Calculated properties

Crystal & Space group & System & Theory & Remark & ΔE$_{f}$ [eV per atom] & measured \\
\hline
RbOsF$_{6}$ & R$\bar{3}$m & - & r2SCAN & doubtful: two programs disagree under PBEsol & -2.36 & - \\
plumbous oxide & P6$_{3}$mc & - & LDA & - & -1.12 & PbO (phase not stated): formation enthalpy = -217.32 kJ/mol (298.15 K) \\
W$_{5}$S$_{6}$ & P$\bar{3}$1c & - & SevenNet-l3i5 (machine-learned potential) & - & -0.14 & - \\
PbCd$_{2}$SeTe$_{2}$ & P3m1 & - & MS2 & doubtful: it includes the strain energy of another functional's geometry & -0.32 & - \\
Fr$_{2}$Bi$_{3}$ & Fmmm & - & PBEsol & - & -0.25 & - \\
K5AgO2Te & P4/mmm & - & MACE-MPA-0 (machine-learned potential) & - & -1.08 & - \\
ordered Cd$_{0.25}$Mg$_{0.5}$Zn$_{0.25}$S & P3m1 & ordered P3m1 structure with 30% unlike-atom pairs & r2SCAN & - & -1.25 & - \\
C10H8I2N2Ni & C2/c & - & HSE06 & doubtful: it includes the strain energy of another functional's geometry & -0.09 & - \\
Co4GeSi & P4/mmm & - & r2SCAN & - & 0.08 & - \\
CrRh6Au & P4/mmm & - & AM05 & doubtful: it includes the strain energy of another functional's geometry & -0.01 & - \\
Mo2FeGaN & P4/mmm & - & r2SCAN & - & -0.16 & - \\
SrPtSn$_{2}$Ge & I4mm & - & r2SCAN+rVV10 & - & -0.68 & - \\
Ag$_{8}$Al & I4/mmm & - & BLYP & doubtful: it includes the strain energy of another functional's geometry & 0.03 & - \\
Fe9Se10 & P-1 & - & r2SCAN & - & -0.19 & - \\
AgCu$_{4}$ & P4$_{2}$/m & - & r2SCAN & doubtful: it includes the strain energy of another functional's geometry & 0.09 & - \\
SbSe$_{2}$ & Pa$\bar{3}$ & - & rev-vdW-DF2 & - & -0.02 & - \\
RuNi7Ge4 & P-3m1 & - & SevenNet-0 (machine-learned potential) & - & -0.29 & - \\
SrScFe4Ge4 & C2/m & - & MACE-MPA-0 (machine-learned potential) & - & -0.29 & - \\
AgAuSrO$_{2}$ & C2/c & - & WC & doubtful: it includes the strain energy of another functional's geometry & -1.14 & - \\
C2H3AgClN & P21/m & - & r2SCAN+D3(BJ) & - & -0.10 & - \\
BaTi$_{2}$PbO$_{6}$ & P4/mmm & - & SevenNet-0 (machine-learned potential) & - & -2.73 & - \\
LaCo$_{2}$Ga$_{2}$ & P4/nmm & - & PET-OMat-S (machine-learned potential) & - & -0.36 & - \\
Ir$_{4}$In$_{3}$Pb$_{3}$ & P2/m & - & PBEsol & - & 0.12 & - \\
Hf3Ni4 & I4/mmm & - & r2SCAN+rVV10 & - & -0.31 & - \\